r2SCAN+rVV10 gives the reaction Si-CH3 + CH3OH → Si-OCH3 + CH4 of one molecule with one Si-CH3 bond in methylated silica glass (SiCOH) with equal numbers of methyl groups and Si atoms (simulation cell Si22C22O33H66) (activated complex formed at one 1.84 Å bond taken as typical, where the attacked silicon bonds to 3 O and 1 C and the departing carbon to 3 H and 1 Si, making angles of 110°, 111° and 113° with the bond) (remark: the glass is a bond-switching model) a Bader charge on the attacked Si atom of 3.18 e, an AIM charge on the departing carbon atom of -0.57 e, a Bader effective charge of the O atom originating from the molecule of -1.30 e and an AIM charge on the hydrogen atom being transferred of 0.52 e. r2SCAN+rVV10 gives the reaction Si-N + HCl → Si-Cl + H-N of one molecule with one Si-N bond in amorphous phase of Si4O5N2 (unreacted molecule adjacent to a typical bond of 1.73 Å, Si bonded to 2 O and 2 N, leaving N to 3 Si at 123° and 125° to it) (remark: a learned potential made the glass) a Bader charge on the attacked Si atom of 3.19 e, an AIM charge on the departing nitrogen atom of -2.32 e, a Bader effective charge of the Cl atom originating from the molecule of -0.39 e and an AIM charge on the hydrogen atom being transferred of 0.38 e. r2SCAN+rVV10 predicts that the reaction Si-O + H2S → Si-SH + H-O of one molecule with one Si-O bond in non-crystalline SiOCN with 11 atom % H (represented by Si40O40N18C10H14) (one site picked for a low TS, d(Si–O) = 1.63 Å, CN(attacked Si) = 4 O, CN(leaving O) = 2 Si, θ(Si–O–Si) = 144°, pre-reactive complex) (remark: the glass is a bond-switching model) has a Bader charge on the attacked Si atom of 3.26 e, an AIM charge on the departing oxygen atom of -1.63 e, a Bader effective charge of the S atom originating from the molecule of 0.02 e and an AIM charge on the hydrogen atom being transferred of 0.00 e. r2SCAN+rVV10 predicts that the reaction Si-CH3 + H2S → Si-SH + CH4 of one molecule with one Si-CH3 bond in organosilica glass (SiCOH) with Si:CH3 = 3:1 (model composition Si30C10O55H30) (TS for breaking one 1.84 Å Si-C bond singled out for low TS energy, attacked Si center bearing 3 O and 1 C, outgoing C attached to 3 H and 1 Si with its other bonds 109°, 111° and 112° from the one that breaks) (remark: the glass is a bond-switching model) has a Bader charge on the attacked Si atom of 3.14 e, an AIM charge on the departing carbon atom of -0.60 e, a Bader effective charge of the S atom originating from the molecule of -0.48 e and an AIM charge on the hydrogen atom being transferred of 0.17 e. r2SCAN+rVV10 gives the reaction Si-O + NH3 → Si-NH2 + H-O of one molecule with one Si-O bond in amorphous SiOₓ with x = 1.5 (modelled as Si44O66) (at one 1.63 Å bond picked for a low transition state, with the attacked Si bonded to 3 O and 1 Si, and the leaving O to 2 Si at an angle of 157° to the bond, before the molecule comes) (remark: the glass is a bond-switching model) a Bader charge on the attacked Si atom of 2.76 e and an AIM charge on the departing oxygen atom of -1.64 e.